Computed values

## Cu$_{3}$Ho$_{2}$RbS$_{5}$ [Cmcm]
r2SCAN meta-GGA results
specific heat c$_{v}$ at 298 K: 0.335 kJ/(kg K)

## BeSrF$_{4}$ [P2$_{1}$/c]
r2SCAN meta-GGA results
specific heat c$_{v}$ at 298 K: 0.672 kJ/(kg K)

## Bi$_{8}$K$_{2}$Se$_{13}$ [C2/m]
r2SCAN+rVV10 results
specific heat c$_{v}$ at 298 K: 0.202 kJ/(kg K)

## Ga$_{2}$ZnTe$_{4}$ [I-42m]
r2SCAN+rVV10 results
specific heat c$_{v}$ at 298 K: 0.235 kJ/(kg K)

## NiSnF6 [R-3]
r2SCAN+U results
specific heat c$_{v}$ at 298 K: 0.565 kJ/(kg K)

## ZnCaBaP$_{2}$ [Cmc2$_{1}$]
r2SCAN+rVV10 results
specific heat c$_{v}$ at 298 K: 0.382 kJ/(kg K)

## Li$_{2}$OHI [Pnma]
r2SCAN meta-GGA results
specific heat c$_{v}$ at 298 K: 0.571 kJ/(kg K)

## Ba5(PO4)3Br [P63/m]
r2SCAN meta-GGA results
specific heat c$_{v}$ at 298 K: 0.367 kJ/(kg K)

## BeCdS$_{2}$ [Pna2$_{1}$]
r2SCAN meta-GGA results
specific heat c$_{v}$ at 298 K: 0.451 kJ/(kg K)

## trigonal TiK2F6 [P-3m1]
r2SCAN meta-GGA results
specific heat c$_{v}$ at 298 K: 0.800 kJ/(kg K)

## N$_{2}$H$_{8}$S$_{2}$O$_{8}$ [P2$_{1}$/c]
r2SCAN+rVV10 results
specific heat c$_{v}$ at 298 K: 1.08 kJ/(kg K)

## U$_{2}$Rb$_{2}$O$_{7}$ [P2$_{1}$/c]
r2SCAN meta-GGA results
specific heat c$_{v}$ at 298 K: 0.300 kJ/(kg K)

## Ba3NiON2 [P4/mmm]
r2SCAN meta-GGA results
specific heat c$_{v}$ at 298 K: 0.303 kJ/(kg K)

## WBa$_{2}$O$_{3}$F$_{4}$ [Cc]
r2SCAN meta-GGA results
specific heat c$_{v}$ at 298 K: 0.358 kJ/(kg K)

## KF·2H2O [Pmc21]
r2SCAN+rVV10 results
specific heat c$_{v}$ at 298 K: 1.22 kJ/(kg K)

## Hg$_{2}$Tl$_{5}$I$_{4}$Br$_{5}$ [I4/mcm]
r2SCAN+rVV10 results
specific heat c$_{v}$ at 298 K: 0.169 kJ/(kg K)